Computed values

| crystal | symmetry | system | method | remark | net spin magnetization integrated over the cell [μB] | largest single-site spin moment (m_max) [μB] |
|---|---|---|---|---|---|---|
| Al4TeSe2S | P3m1 | Ge substituting for Al (site 4 of 4), under +0.75% of biaxial strain in the (0001) plane (on the ordered crystal's own axes), 1 in 16 | PBEsol+D3(BJ) | doubtful: the moment doesn't fit the electron count, so bands are partly filled on this k-mesh | 0.771 | 0.075 |